First-principles data

compound  symmetry  case  theory  remark  result
wurtzite beryllium sulfide  P6₃mc  (112̄0) surface  r2SCAN  -  surface formation energy 0.63 J/m2
Bi₈Te  Pnma  -  vdW-DF3-opt2  -  net magnetic moment μ 0.00 μB per atom
Sn₄Pt₄HfLu₃  P4̄3m  (221) surface  r2SCAN  -  surface formation energy 1.48 J/m2
UPt₂S₄  I4₁/a  -  r2SCAN  -  net magnetic moment μ 0.29 μB per atom
Al₃Ga₃SrBa₃O₁₂Te  P1  -  r2SCAN  -  ρ 4.07 g/cc; energy relative to competing phases 22 meV per atom; E_coh 5.57 eV/atom
Li2BeSi4C8  Imm2  -  r2SCAN  -  cell volume per atom 14.9 Å^3/atom
InTlF₆  R3̄  -  r2SCAN  -  electron effective mass in the lightest direction 0.50 m_0; heaviest principal electron mass 0.58 m_0; electron DOS mass 0.54 m_0; splitting between the spin-up and spin-down conduction band minima 0.00 eV; mh* along the lightest direction 1.98 m_0; effective hole mass mh* along the direction of largest mass 3.10 m_0
InZnNS  Pmn2₁  -  r2SCAN+rVV10  -  ρ 5.45 g/cc; energy relative to competing phases 35 meV per atom
Be₂Hf₃C₄  Pnnm  (110) surface  r2SCAN  -  surface formation energy 2.10 J/m2
Pd₂BaO₃  Cmmm  -  HSE06  -  theoretical minimum direct band gap 1.70 eV
SnIn₂₂ZnO₃₂  P4̄2m  (100) surface  r2SCAN+rVV10  -  surface formation energy 0.79 J/m2
HgTl₂S₄  Pnma  -  r2SCAN+rVV10  -  net magnetic moment μ 0.00 μB per atom
MgZrB₂O₆  R3̄  temperature: 300  Boltzmann equation in the hybrid HSE06  -  orientation-averaged phonon thermal conductivity at 300 K calculated with the HSE06 hybrid functional 8.6 W/m·K; lattice thermal conductivity along the least conductive direction at 300 K (BTE, HSE06) 7.00 W/m·K; HSE06 Boltzmann-transport lattice thermal conductivity anisotropy (highest/lowest direction) at 300 K 1.34; phonon ⟨Γ/ω⟩ at 300 K (HSE06, BTE) 1.30 %; off-diagonal share of the lattice thermal conductivity at 300 K in an HSE06 BTE calculation 4.00 %
WMo(BO3)2  R-3  -  r2SCAN+U  -  theoretical electronic band gap 3.33 eV
AlScDy₂TeSe₅  Cm  -  HSE06  4f levels left out  theoretical minimum direct band gap 0.97 eV
Nb₂TiC₃  C2/m  -  r2SCAN  -  bulk elastic modulus 296 GPa